LaSiO₃ (P2₁/c, monoclinic) | DFT-r2SCAN | formation energy from the elements: -3.32 eV per atom
Ti₃Ca₂O₈ (C2/m, monoclinic) | DFT-r2SCAN | formation energy from the elements: -3.42 eV per atom
tetragonal BaC₂ | DFT-r2SCAN | formation energy from the elements: -0.09 eV per atom [expt.: formation enthalpy = -18 kcal/mol (298 K)]
Ti₁₁Hf₃₁Bi₂O₈₈ (P1, triclinic) | DFT-r2SCAN | formation energy from the elements: -3.52 eV per atom
PdAgTe₄ (P3̄m1, trigonal) | optB86b-vdW | formation energy from the elements: -0.14 eV per atom
SnTi₃NiMgO₁₀ (P2/m, monoclinic) | DFT-HSE06 | formation energy from the elements: -2.64 eV per atom
ZrLaO₂N (Pnma, orthorhombic) | DFT-r2SCAN | formation energy from the elements: -3.04 eV per atom
Sb3SeS3 (P-1) | r2SCAN+D4 | formation energy from the elements: -0.20 eV per atom